Calculated properties

S at a subsurface interstitial site of Si-terminated NiSi2(111), 2.0 S atoms/nm², most stable site up to 2.58 Å deep by rev-vdW-DF2 (remark: a host atom moved far off its site; metastable, as a structure with a displaced host atom lies lower) → S vibrational frequency (lowest of three modes, frozen lattice) 218 cm-1, wavenumber ν̃ of the second highest of three localised sulfur vibrations in a static lattice 354 cm-1, highest of the three vibrational frequencies of S (host atoms fixed) 363 cm-1
subsurface interstitial S under the Pd(111) surface, 1.7 S atoms/nm², most stable site 2.15 to 4.3 Å deep by rev-vdW-DF2 → S vibrational frequency (lowest of three modes, frozen lattice) 385 cm-1, wavenumber ν̃ of the second highest of three localised sulfur vibrations in a static lattice 386 cm-1, highest of the three vibrational frequencies of S (host atoms fixed) 436 cm-1
an extra S atom in amorphous Ta2N, in one cell, at the highest saddle of the easiest endless path, with nearby atoms Ta 2.35, Ta 2.40, Ta 2.41, Ta 2.44, Ta 2.60, N 2.68, Ta 2.68 Å away by r2SCAN (remark: a learned potential made the glass; no mode is imaginary here, as the unstable one also moves the host) → S vibrational frequency (frozen host, lowest of three modes) 262 cm-1, frozen-host S vibrational frequency ν_2 (second of three in ascending order) 375 cm-1, highest of the three S vibrational frequencies with host atoms fixed 434 cm-1